Q: What does WC give for TiCuO2 in R-3m?
A: The shear sound speed (polycrystalline) is 2.982 km s⁻¹ and the Debye temperature (elastic) is 450.4 K.